Simulation summary

* Cd1 Cs2 K2 P2 (11-20) in No. 166, 14.4 Å film: DFT (r2SCAN) electron affinity 1.86 eV
* Ba2 I1 P1 (11-20) in No. 166, 9.4 Å film: DFT (PBEsol) electron affinity 1.79 eV
* Mg2CuInS4 in I-42m, (100) surface, 14.0 Å film: DFT (PBEsol) electron affinity 3.96 eV
* B1 Ga3 N3 P1 (11-20) in No. 156, 7.9 Å film: DFT (r2SCAN) electron affinity 3.94 eV